DFT results

a regular Si-Si bond with added F near the interface of SiO2 on Si(001) (model 2), 1.9 Å into the Si from interface 1 / r²SCAN (remark: one site in one model; the passivant doesn't stay bonded at the defect; the defect moves or rebonds away from this site; its rebonding leaves an atom further out short of a bond; the same calculation in HSE06 missed its lab check) / +1/-1 trap level above the silicon valence band edge 0.65 eV
nitrogen vacancy near the Si$_{3}$N$_{4}$/Si(111) interface, within a-Si$_{3}$N$_{4}$, 4.5 Å beyond interface 1, first shell of 3 Si / TASK (remark: one site in one model; one charge is only metastable; the same calculation in HSE06 missed its lab check) / +1/-1 trap level above the silicon valence band edge -0.20 eV / 0/-1 trap level above the silicon valence band edge -0.75 eV
vacant O site near the interface of the HfO$_{2}$/SiO$_{2}$ stack on the (110) face of Si, interface 1: SiO$_{2}$ on upper Si(110) face, distance into amorphous SiO$_{2}$: 0.8 Å, nearest neighbors of site: 2 Si / HSE06 (remark: one site in one model; one charge is only metastable; this method missed its lab check) / +2/+1 trap level above the silicon valence band edge -0.07 eV / distance of the (+2/+1) trap level below E$_{C}$ of Si 1.20 eV / thermodynamic charge-state transition energy (+2/+1) measured from the valence band top of amorphous SiO$_{2}$ 3.49 eV / (+2/+1) charge transition level below the CBM of amorphous SiO$_{2}$ 3.98 eV / thermodynamic charge-state transition energy (+2/+1) measured from the valence band top of amorphous HfO$_{2}$ 2.78 eV / (+2/+1) charge transition level below the CBM of amorphous HfO$_{2}$ 2.78 eV